DFT results

Calculations on HP-Bi2O3 with r²SCAN yield a calculated smallest direct band-gap energy E_g,dir of 2.11 eV. As measured, Bi2O3 (β, tetragonal, P-421c) has a band gap of 2.58 eV.
Calculations on Al2O3 [C2/m] with r²SCAN yield a heat of formation of -3.1 eV/atom. As measured, Al2O3 (rhombohedral, R-3c) has a formation enthalpy of -1675.7 kJ/mol (298 K).